Simulation summary

When Rh7Ga (space group Fm-3m) is calculated with r2SCAN (remark: without LO-TO splitting), the maximum zone-center phonon frequency (no LO-TO splitting) is 265 cm⁻¹.

We ran BEEF-vdW on Fe3 N2 (space group I4/mmm) (-0.75% uniaxial strain along [100]) (remark: not the ground state) and found that its calculated energy band gap is 0.0 eV.

When Co4 Ni1 (space group Immm) is calculated with LDA, the electronic density of states near the Fermi level (within about 0.2 eV) is 1.173 states/eV per atom, the degree of spin polarisation around E_F is -71.53 % and the maximum spin magnetic moment on a single atom is 1.608 μB.

We ran optB88-vdW on C1 Si1 Sn1 Zr1 (space group P3m1) (remark: doubtful: it includes the strain energy of another functional's geometry) and found that its heat of formation is 0.5 eV/atom.

When Hf2MoRu (space group P4/mmm) is calculated with vdW-DF-cx, the electronic density of states near the Fermi level (within about 0.2 eV) is 0.978 states/eV per atom and the average band velocity magnitude at E_F is 4.605 10⁵ m/s.

We ran r2SCAN on Nb1 Ta2 W5 (space group I4/mmm) and found that its electronic density of states near the Fermi level (within about 0.2 eV) is 0.478 states/eV per atom.

We ran r2SCAN+D4 on Cd1 Mg2 Se6 Zn3 (space group P3m1) (remark: doubtful: it includes the strain energy of another functional's geometry) and found that its heat of formation is -1.0 eV/atom.

When F6 Hf1 Rb1 Tl1 (space group P312) is calculated with LDA, the calculated smallest valence-to-conduction band gap at the same k-point is 4.841 eV.

When Cs2 Ir1 Li1 O6 (space group Fm-3m) is calculated with PBEsol, the calculated smallest valence-to-conduction band gap at the same k-point is 0.457 eV.

We ran HSE06 on Cd1 Cl6 K2 Sn1 (space group R-3) and found that its volume is 30 Å3/atom.

When PdTe2 (palladium ditelluride) (space group Pnnm) is calculated with r2SCAN (remark: without LO-TO splitting), the maximum zone-center phonon frequency (no LO-TO splitting) is 145 cm⁻¹.

When Cu2 In2 Ni2 Ti1 Zr1 (space group P-4m2) is calculated with MACE-MPA-0 (machine-learned potential) (remark: without LO-TO splitting), the maximum zone-center phonon frequency (no LO-TO splitting) is 215 cm⁻¹.

We ran HSEsol on Cu1 Ga1 Mn1 (space group P63/mmc) (+2.4% biaxial strain in the (11-20) plane) and found that its calculated energy band gap is 0.0 eV.

When Ca1 I6 Mg1 V1 (space group P312) is calculated with rev-vdW-DF2, the calculated energy band gap is 1.3 eV.

We ran PBEsol on Ba2 Br1 H3 (space group P-3m1) and found that its static dielectric constant κ is 11.

We ran r2SCAN on Al1 Ga1 Pb1 Se4 (space group P4/nbm) (on the lattice of PbGaAlS4) and found that its lowest ω_opt(Γ) (< 0 if imaginary) is 21.71 cm⁻¹.

We ran HSE06 on 3R-copper indium oxide (+2.4% shear strain between [0001] and [1-100]) and found that its calculated energy band gap is 1.7 eV.

We ran r2SCAN on Ir1 P1 Sb1 (space group P21/c) and found that its volume is 19 Å3/atom.

When Al1 C1 La1 O1 (space group P63mc) is calculated with PBEsol, the Debye temperature from elastic constants is 483.7 K.

We ran r2SCAN on Ag3 Ti1 (space group P63/mmc) (+2% biaxial strain in the (0001) plane, other dimensions held) and found that its total magnetic moment per atom is 0.4 μB per atom.

We ran PET-OMAD-S (machine-learned potential) on CuAu-I ordered InGaAs2 (space group P-4m2) and found that its directionally averaged lattice thermal conductivity κ_L at 300 K is 15.81 W/(m K), its κ_L (⊥ c, 300 K) is 16.39 W/(m K), its c-axis lattice thermal conductivity at 300 K is 14.65 W/(m K) and its mean phonon thermal conductivity κ_ph at 300 K, excluding phonon-isotope scattering is 15.87 W/(m K). Measurements on In0.5Ga0.5As (alloy, F-43m) find a thermal conductivity of 0.05 W/(cm K) (polycrystal, lattice part, minimum of the alloy series).

When K3BrCl2F6 (space group C2/m) is calculated with AK13 (remark: doubtful), the electron effective mass is 3.60 mₑ.

We ran PBEsol on Au2 Cs1 O4 Rb1 (space group Amm2) and found that its volume is 23 Å3/atom.

When As1 Ni1 Sc2 (space group Amm2) is calculated with HSE06, the electronic density of states near the Fermi level (within about 0.2 eV) is 0.366 states/eV per atom and the average band velocity magnitude at E_F is 4.122 10⁵ m/s.